Calculations on Cu3Au8 in C2/m with r2SCAN yield an average Cu Bader charge of 0.42 e and an average Au Bader charge of -0.16 e.